First-principles data

## L12 Fe$_{3}$Ga, +2% equibiaxial strain in (001)
r2SCAN results
lowest Γ-point phonon frequency excluding acoustic modes (imaginary reported as negative): 188.9 cm-1

## KNa$_{4}$CuO$_{2}$Se (#123)
PBEsol+U results
one-third of the trace of the high-frequency dielectric tensor: 3.579
zero-frequency electronic refractive index (directional average): 1.892
extraordinary minus ordinary refractive index: 0.025